DFT results

[r²SCAN] WO3 (space group P4/nmm) (remark: doubtful: it includes the strain energy of another functional's geometry): energy relative to the Pm-3m structure = -35.69 meV/atom
[DFT-LDA] ordered InSe0.5S0.5 (space group P-3m1, #164): lowest optical phonon at the zone centre (negative if imaginary) = 19.43 cm⁻¹